First-principles data

Q: What does DFT (r2SCAN) give for Ni2PdS4 in Fd-3m?
A: The plasma frequency ω_p is 3.01 eV, the Fermi velocity v_F (rms) is 3.50 ×10⁵ m/s, the ρ·λ is 20.3 ×10⁻¹⁶ Ω m² and the charge-current spin polarization P_j is 31 %.

Q: What does DFT (r2SCAN) give for Zn4Au3Pd2 in C2/m?
A: The plasma frequency ω_p is 7.15 eV, the Fermi velocity v_F (rms) is 11.6 ×10⁵ m/s, the ρ·λ is 11.5 ×10⁻¹⁶ Ω m², the smallest principal plasma frequency is 6.15 eV, the largest principal value of ω_p is 8.18 eV and the ρλ product along the best axis is 9.00 ×10⁻¹⁶ Ω m².

Task: estimate the DFT (r2SCAN) result for Sc4C5 in Pbam.
Answer: plasma frequency ω_p 3.54 eV, Fermi velocity v_F (rms) 4.48 ×10⁵ m/s, ρ·λ 19.1 ×10⁻¹⁶ Ω m², smallest principal plasma frequency 2.92 eV, largest principal value of ω_p 4.14 eV and ρλ product along the best axis 13.9 ×10⁻¹⁶ Ω m²

Q: What does r2SCAN+rVV10 give for RhSe in Cmcm?
A: The plasma frequency ω_p is 3.92 eV, the Fermi velocity v_F (rms) is 3.68 ×10⁵ m/s, the ρ·λ is 13.2 ×10⁻¹⁶ Ω m², the smallest principal plasma frequency is 3.33 eV, the largest principal value of ω_p is 4.32 eV and the ρλ product along the best axis is 11.1 ×10⁻¹⁶ Ω m².

Q: What does r2SCAN+rVV10 give for IrAg3I2Cl6 in C2/m?
A: The plasma frequency ω_p is 1.94 eV, the Fermi velocity v_F (rms) is 2.21 ×10⁵ m/s, the ρ·λ is 32.0 ×10⁻¹⁶ Ω m², the smallest principal plasma frequency is 1.03 eV, the largest principal value of ω_p is 2.52 eV and the ρλ product along the best axis is 21.4 ×10⁻¹⁶ Ω m².

Q: What does DFT (r2SCAN) give for Pt2Pd6Ni in C2/m?
A: The plasma frequency ω_p is 4.80 eV, the Fermi velocity v_F (rms) is 3.43 ×10⁵ m/s, the ρ·λ is 9.27 ×10⁻¹⁶ Ω m², the smallest principal plasma frequency is 4.39 eV, the largest principal value of ω_p is 5.08 eV and the ρλ product along the best axis is 8.53 ×10⁻¹⁶ Ω m².

Task: estimate the DFT (r2SCAN) result for CdPtEu in Pnma.
Answer: plasma frequency ω_p 3.32 eV, Fermi velocity v_F (rms) 4.16 ×10⁵ m/s, ρ·λ 21.2 ×10⁻¹⁶ Ω m², smallest principal plasma frequency 3.12 eV, largest principal value of ω_p 3.62 eV and ρλ product along the best axis 17.8 ×10⁻¹⁶ Ω m²

Q: What does DFT (r2SCAN) give for Er6Ni2Ga in Immm?
A: The plasma frequency ω_p is 1.78 eV, the Fermi velocity v_F (rms) is 1.85 ×10⁵ m/s, the ρ·λ is 32.2 ×10⁻¹⁶ Ω m², the smallest principal plasma frequency is 1.66 eV, the largest principal value of ω_p is 2.01 eV and the ρλ product along the best axis is 26.2 ×10⁻¹⁶ Ω m².

Q: What does DFT (r2SCAN) give for Sn4Cu4Sr3 in Immm?
A: The plasma frequency ω_p is 3.88 eV, the Fermi velocity v_F (rms) is 6.07 ×10⁵ m/s, the ρ·λ is 20.3 ×10⁻¹⁶ Ω m², the smallest principal plasma frequency is 3.05 eV, the largest principal value of ω_p is 4.39 eV and the ρλ product along the best axis is 16.2 ×10⁻¹⁶ Ω m².

Q: What does DFT (r2SCAN) give for Hf2TiNi2Pd2As4 in Pm?
A: The plasma frequency ω_p is 0.80 eV, the Fermi velocity v_F (rms) is 2.28 ×10⁵ m/s, the ρ·λ is 186 ×10⁻¹⁶ Ω m², the smallest principal plasma frequency is 0.61 eV, the largest principal value of ω_p is 1.02 eV and the ρλ product along the best axis is 117 ×10⁻¹⁶ Ω m².

Task: estimate the DFT (r2SCAN) result for Y3RhZn in Fmmm.
Answer: plasma frequency ω_p 2.42 eV, Fermi velocity v_F (rms) 3.30 ×10⁵ m/s, ρ·λ 29.2 ×10⁻¹⁶ Ω m², smallest principal plasma frequency 2.10 eV, largest principal value of ω_p 2.94 eV and ρλ product along the best axis 19.9 ×10⁻¹⁶ Ω m²

Q: What does DFT (r2SCAN) give for ZnHf in Pm-3m?
A: The plasma frequency ω_p is 2.80 eV, the Fermi velocity v_F (rms) is 4.77 ×10⁵ m/s and the ρ·λ is 31.2 ×10⁻¹⁶ Ω m².

Task: estimate the DFT (r2SCAN) result for Pt5RhMg2 in Pbam.
Answer: plasma frequency ω_p 5.57 eV, Fermi velocity v_F (rms) 4.51 ×10⁵ m/s, ρ·λ 7.91 ×10⁻¹⁶ Ω m², smallest principal plasma frequency 5.42 eV, largest principal value of ω_p 5.78 eV and ρλ product along the best axis 7.47 ×10⁻¹⁶ Ω m²

Q: What does DFT (r2SCAN) give for GaTi2Zr2C3 in P6_3/mmc?
A: The plasma frequency ω_p is 3.23 eV, the Fermi velocity v_F (rms) is 5.23 ×10⁵ m/s, the ρ·λ is 25.0 ×10⁻¹⁶ Ω m², the smallest principal plasma frequency is 1.73 eV, the largest principal value of ω_p is 3.76 eV and the ρλ product along the best axis is 18.6 ×10⁻¹⁶ Ω m².

Q: What does DFT (r2SCAN) give for Ba2YO4 in I4/mmm?
A: The plasma frequency ω_p is 1.51 eV, the Fermi velocity v_F (rms) is 1.62 ×10⁵ m/s, the ρ·λ is 40.7 ×10⁻¹⁶ Ω m², the smallest principal plasma frequency is 1.10 eV, the largest principal value of ω_p is 1.68 eV and the ρλ product along the best axis is 38.1 ×10⁻¹⁶ Ω m².

Task: estimate the DFT (r2SCAN) result for InCuTb in P-62m.
Answer: plasma frequency ω_p 3.55 eV, Fermi velocity v_F (rms) 5.17 ×10⁵ m/s, ρ·λ 20.7 ×10⁻¹⁶ Ω m², smallest principal plasma frequency 2.40 eV, largest principal value of ω_p 5.14 eV and ρλ product along the best axis 10.5 ×10⁻¹⁶ Ω m²

Task: estimate the r2SCAN+rVV10 result for Bi2SnIn2Sr in Pmc2_1.
Answer: plasma frequency ω_p 2.51 eV, Fermi velocity v_F (rms) 5.44 ×10⁵ m/s, ρ·λ 44.9 ×10⁻¹⁶ Ω m², smallest principal plasma frequency 2.30 eV, largest principal value of ω_p 2.77 eV and ρλ product along the best axis 39.6 ×10⁻¹⁶ Ω m²

Q: What does DFT (r2SCAN) give for Ir12Ca2P7 in P-3?
A: The plasma frequency ω_p is 2.31 eV, the Fermi velocity v_F (rms) is 2.41 ×10⁵ m/s, the ρ·λ is 24.2 ×10⁻¹⁶ Ω m², the smallest principal plasma frequency is 2.12 eV, the largest principal value of ω_p is 2.65 eV and the ρλ product along the best axis is 17.9 ×10⁻¹⁶ Ω m².

Q: What does DFT (r2SCAN) give for PtSc3C4 in Immm?
A: The plasma frequency ω_p is 2.80 eV, the Fermi velocity v_F (rms) is 4.55 ×10⁵ m/s, the ρ·λ is 30.0 ×10⁻¹⁶ Ω m², the smallest principal plasma frequency is 1.47 eV, the largest principal value of ω_p is 3.68 eV and the ρλ product along the best axis is 18.5 ×10⁻¹⁶ Ω m².

Task: estimate the DFT (r2SCAN) result for GaMgBa6 in I4/mmm.
Answer: plasma frequency ω_p 1.33 eV, Fermi velocity v_F (rms) 2.41 ×10⁵ m/s, ρ·λ 72.9 ×10⁻¹⁶ Ω m², smallest principal plasma frequency 0.54 eV, largest principal value of ω_p 1.59 eV and ρλ product along the best axis 52.7 ×10⁻¹⁶ Ω m²

Q: What does DFT (r2SCAN) give for AuNiAs2 in P-3m1?
A: The plasma frequency ω_p is 5.76 eV, the Fermi velocity v_F (rms) is 7.64 ×10⁵ m/s, the ρ·λ is 11.8 ×10⁻¹⁶ Ω m², the smallest principal plasma frequency is 4.75 eV, the largest principal value of ω_p is 6.21 eV and the ρλ product along the best axis is 10.3 ×10⁻¹⁶ Ω m².

Task: estimate the DFT (r2SCAN) result for Au5Pd2Mn in Pbam.
Answer: plasma frequency ω_p 5.06 eV, Fermi velocity v_F (rms) 7.84 ×10⁵ m/s, ρ·λ 16.3 ×10⁻¹⁶ Ω m², smallest principal plasma frequency 4.79 eV, largest principal value of ω_p 5.22 eV and ρλ product along the best axis 14.9 ×10⁻¹⁶ Ω m²

Q: What does DFT (r2SCAN) give for Cr4MnCuS8 in F-43m?
A: The plasma frequency ω_p is 1.53 eV, the Fermi velocity v_F (rms) is 2.07 ×10⁵ m/s, the ρ·λ is 46.6 ×10⁻¹⁶ Ω m² and the charge-current spin polarization P_j is 100 %.

Q: What does DFT (r2SCAN) give for Fr4NaHg3F12 in Im-3m?
A: The plasma frequency ω_p is 1.25 eV, the Fermi velocity v_F (rms) is 2.03 ×10⁵ m/s, the ρ·λ is 68.1 ×10⁻¹⁶ Ω m² and the charge-current spin polarization P_j is -100 %.